[hybrid DFT (HSE06)] Be1 O12 P4 Sr1 (C2, No. 5): formation energy = -2.49 eV/atom
[DFT (r2SCAN)] CsZn2InF6 (Fm-3m): formation energy = -2.49 eV/atom
[r²SCAN+D4] ordered Cd₀.₅Zn₀.₅O₂H₂ (Cc, No. 9): formation energy = -1.23 eV/atom
[DFT (r2SCAN)] Ca1 Ni3 Sc1 Si4 (Amm2, No. 38): formation energy = -0.70 eV/atom